First-principles data

| crystal | case | method | remark | result |
|---|---|---|---|---|
| H-saturated 4H-SiC(000-1) (one H on each topmost C) after 4.1 H/nm² of adsorption | reaction H(g) → H(surface), 0.98 nm² cell | rev-vdW-DF2//r2SCAN+rVV10 | r2SCAN+rVV10 missed its lab check on metals; a rebuilt layer, which a real surface needn't reach; on the hexagonally stacked one of this polytype's two terraces | average ΔE of reaction over the coverage range from zero to the present coverage -2.07 eV |
| Ge(111), with one Cl on each top Ge atom, after adsorbing 14.4 O per nm² | reaction 1/2 O2(g) → O(surface), 1.25 nm² cell | rev-vdW-DF2//r2SCAN+rVV10 | r2SCAN+rVV10 missed its lab check on metals; a rebuilt layer, which a real surface needn't reach | average ΔE of reaction over the coverage range from zero to the present coverage -2.28 eV; incremental reaction energy, averaged from 7.2 per nm² up to this coverage -2.43 eV |
| F-covered Si(111) at 11.7 F atoms/nm², starting from the clean (2×2) reconstruction with adatoms and rest atoms | reaction HF(g) → F(surface) + 1/2 H2(g), 1.53 nm² cell | RPBE//r2SCAN+rVV10 | r2SCAN+rVV10 missed its lab check on metals; a rebuilt layer, which a real surface needn't reach | average ΔE of reaction over the coverage range from zero to the present coverage -1.50 eV |
| initially bare α-quartz SiO2(0001), closed by siloxane bridges, after replacing 2.8 O per nm² by 2 Cl each | reaction O(surface) + Cl2(g) → 2 Cl(surface) + 1/2 O2(g), 1.44 nm² cell | r2SCAN+rVV10 | not checked against measurements; a rebuilt layer, which a real surface needn't reach | average ΔE of reaction over the coverage range from zero to the present coverage 0.14 eV |